Calculated properties

orthorhombic TiAlB4 (space group Immm, no. 71) by DFT (r2SCAN) => resistivity times mean free path along worst axis 19.9 ×10⁻¹⁶ Ω m²
K2PbNi(NO2)6 (space group Fm-3) by r2SCAN+U => mean Bader basin volume (K) 20.8 Å³, mean Bader basin volume (Pb) 19.9 Å³, mean Bader basin volume (Ni) 9.1 Å³, mean Bader basin volume (N) 7.8 Å³, mean Bader basin volume (O) 14.8 Å³